r2SCAN+SOC gives a neutral In antisite on the Mg site (In_Mg) in MgRh4In3 in No. 139 (supercell size: 32 atoms, reference: pure elements) (remark: doubtful: it includes the strain energy of another functional's geometry) an E_form of 0.5 eV.

DFT-PBEsol gives a neutral vanadium-site vacancy (v_V) in V2TaNbO8 in No. 71 (36-atom supercell) a DOS within ~0.4 eV of EF of 0.423 states/eV per atom, a spin polarisation near the Fermi level of 77.76 %, a total spin magnetic moment of the cell of 6.797 Bohr magnetons and a largest local spin magnetic moment μ_spin of 1.376 Bohr magnetons.

rVV10 predicts that a Li2ZnSi(0001) slab in No. 194 (slab thickness = 16.3 Å) (remark: doubtful) has a WF of 2.5 eV.

DFT-r2SCAN gives a Pt dopant on a Sn site (Pt_Sn) in chalcopyrite zinc tin arsenide (1 in every 8 substituted) (remark: doubtful) a substitution energy of 1.1 eV.

PBEsol+DMFT gives the (101) surface of Co2TlSe2 in I4/mmm (7.3 Å film) a theoretical energy gap of 0.0 eV.

GFN1-xTB (tight binding) gives ordered Ge0.5Si6.5C in No. 8 a DOS within ~0.4 eV of EF of 0.187 states/eV per atom.

DFT-HSE06 predicts that a Si dopant on an Al site (Si_Al) (site 2 of 3) in In2Ga3Al3P8 in No. 6 (1 in every 6 substituted) has a theoretical energy gap between occupied and unoccupied states of 0.000 eV.

DFT-HSE06 gives ScCuSe2 in No. 12 a theoretical energy gap of 1.6 eV.